DFT results

| Crystal | Case | Functional | Remark | Result |
|---|---|---|---|---|
| bare Co(0001) | reaction Ru(PhEt)(Et-chd) → Ru(Et-chd)* + PhEt* (Ru(PhEt)(Et-chd) = (1-ethyl-1,4-cyclohexadiene)(ethylbenzene)ruthenium), 1.47 nm² cell, gas at 10 Pa | transition-state theory on rev-vdW-DF2//r2SCAN+rVV10 | this method missed its lab check on sticking probabilities; from a constrained structure, not a true saddle; the adsorbed molecule has a nearly broken bond; with estimated vibrations | E$_a$(from adsorbed state, 250 °C) in the Arrhenius rate law 0.44 eV; log10 of the first-order rate constant for reaction of the adsorbed species, in s⁻¹, at 250 °C 10.5 |
| OH/H-terminated Si$_{0.5}$Ge$_{0.5}$(100) (Si-OH and Ge-H on every dimer, alternating from side to side along the row) | reaction O-H* + MoF6 → O-MoF5* + HF, A = 1.22 nm², P = 10 Pa | transition-state theory on HSE06-D3(BJ)//r2SCAN+rVV10 | r2SCAN+rVV10 missed its lab check on sticking probabilities; an electron probably moves on adsorption; its electronic state is in doubt; one random arrangement of the alloy | E$_a$(from adsorbed state, 250 °C) in the Arrhenius rate law 0.60 eV; log10 of the first-order rate constant for reaction of the adsorbed species, in s⁻¹, at 250 °C 5.3 |
| a-Si$_3$N$_4$ slab terminated by NH$_2$ (4.3 nm⁻²) and NH (4.3 nm⁻²) | reaction N-H* + MoCl5 → N-MoCl4* + HCl at a full inhibitor layer of phenol (bound by phenol → C6H5O* + H*; 1.7 per nm²), less one molecule per cell,, A = 1.16 nm², P = 10 Pa | transition-state theory on HSE06-D3(BJ)//r2SCAN+rVV10 | not checked against measurements; its edge-sharing tetrahedra may be unusually reactive; its electronic state is in doubt; one patch of a glass that a learned potential made; the slab has a lower form; with estimated vibrations | E$_a$(from adsorbed state, 400 °C) in the Arrhenius rate law 0.63 eV; log10 of the first-order rate constant for reaction of the adsorbed species, in s⁻¹, at 400 °C 8.5 |
| W native oxide, modeled as a-WO$_3$ with 4.1 OH/nm² | reaction Mo(cht)(CO)3 → Mo(cht)(CO)2* + CO (Mo(cht)(CO)3 = tricarbonyl(cycloheptatriene)molybdenum), A = 1.46 nm², P = 10 Pa | transition-state theory on r2SCAN+rVV10 | this method missed its lab check on sticking probabilities; a structure isn't fully relaxed; one patch of a glass that a learned potential made; the path was followed in a higher electronic state | E$_a$(from adsorbed state, 250 °C) in the Arrhenius rate law 1.71 eV; log10 A (s⁻¹), reaction from the adsorbed state, 250 °C 13.7; log10 of the first-order rate constant for reaction of the adsorbed species, in s⁻¹, at 250 °C -2.9; log10 of the reverse rate constant in s⁻¹ at 250 °C 9.3; log10 of the reactive sticking coefficient at 250 °C -13.0 |
| bare W(110) | reaction MoOCl4 → MoOCl3* + Cl* at a full inhibitor layer of aniline (bound by aniline → C6H6N* + ½ H2; 2.7 per nm²), less one molecule per cell,, 1.48 nm² cell, gas at 10 Pa | transition-state theory on optB88-vdW//r2SCAN+rVV10 | not checked against measurements; from a constrained structure, not a true saddle; with estimated vibrations | E$_a$(from adsorbed state, 400 °C) in the Arrhenius rate law 0.55 eV; log10 of the first-order rate constant for reaction of the adsorbed species, in s⁻¹, at 400 °C 9.1; log10 of the reverse rate constant in s⁻¹ at 400 °C 10.0; log₁₀ of the forward reaction rate per surface site (s⁻¹) at 400 °C, back reaction ignored 4.1 |
| a-HfO$_2$ with a surface OH coverage of 6.7 per nm² | reaction Mo(cht)(CO)3 → Mo(cht)(CO)2* + CO (Mo(cht)(CO)3 = tricarbonyl(cycloheptatriene)molybdenum), A = 1.19 nm², P = 10 Pa | transition-state theory on r2SCAN+rVV10 | this method missed its lab check on sticking probabilities; one patch of a glass that a learned potential made; the saddle may be that of another motion | E$_a$(from adsorbed state, 250 °C) in the Arrhenius rate law 1.60 eV; log10 A (s⁻¹), reaction from the adsorbed state, 250 °C 12.0; log10 of the first-order rate constant for reaction of the adsorbed species, in s⁻¹, at 250 °C -3.4; log10 of the reverse rate constant in s⁻¹ at 250 °C 6.6; log10 of the reactive sticking coefficient at 250 °C -11.1 |
| 2×1 reconstruction of Si(100) with one NH$_2$ and one H coadsorbed on each dimer and NH$_2$ at the same end of every dimer in a row | reaction MoO2Cl2 → MoOCl2* + O*, A = 1.18 nm², P = 10 Pa | transition-state theory on r2SCAN+rVV10 | this method missed its lab check on sticking probabilities; an approximate top, which may be no true saddle; its electronic state is in doubt; with estimated vibrations | E$_a$(from adsorbed state, 250 °C) in the Arrhenius rate law 0.65 eV; log10 A (s⁻¹), reaction from the adsorbed state, 250 °C 12.8; log10 of the first-order rate constant for reaction of the adsorbed species, in s⁻¹, at 250 °C 6.5; log10 of the reverse rate constant in s⁻¹ at 250 °C -5.0; log10 of the reactive sticking coefficient at 250 °C -1.8 |
| bare TiN(100) | reaction [C4H9S]* + Mo(CO)6 → [C4H9S]Mo(CO)5* + CO at a full inhibitor layer of butanethiol (bound by BuSH → C4H9S* + ½ H2; 5.6 per nm²), 1.78 nm² cell, gas at 10 Pa | transition-state theory on optB88-vdW//r2SCAN+rVV10 | not checked against measurements; from a constrained structure, not a true saddle; its electronic state is in doubt; the reference layer relaxed to a lower form; with estimated vibrations | E$_a$(from adsorbed state, 250 °C) in the Arrhenius rate law 5.14 eV; log10 of the first-order rate constant for reaction of the adsorbed species, in s⁻¹, at 250 °C -38.9 |